crystal	case	theory	remark	result
amorphous InGaZnO4 quenched at 270 K/ps	O atom (bonded to 1 In, 2 Ga and 1 Zn; 2.83 Å from the defect) at an O vacancy holding one H (charge -1; as H on metal; the missing O was bonded to 2 In, 1 Ga and 1 Zn; nearest metals In at 1.9 Å, Ga at 1.9 Å, Zn at 2.0 Å, In at 2.7 Å and Ga at 3.6 Å)	LAK on r2SCAN geometries	such values missed their lab check; a learned potential made the glass; it may ionize in a larger cell; metals trap two of the electrons, and in HSE06 such forms are almost never as stable as charge +1	¹⁷O quadrupolar coupling constant C_Q 1.88 MHz
noncrystalline SiO2 surface with 4.1 OH per 100 Å²	etch step (*O)SiCl3 + HCl(g) + H2O(g) → *OH + H2O(g) + SiCl4(g) (HCl breaking the last Si-O back bond, with H2O as the proton's relay; once the site has reacted with 2 HCl), at the Si that starts bonded to O at 1.61, Cl at 2.01, Cl at 2.03 and Cl at 2.04 Å, whose 1.61 Å bond breaks, 1.45 nm² cell	r2SCAN+rVV10	one patch of a glass that a learned potential made; one site of one small amorphous model; the surface is metastable, as it has a lower form	change in zero-point energy from the separated reactants to the transition state 0.24 eV; zero-point energy correction to the reaction energy from separated reactants to separated products 0.11 eV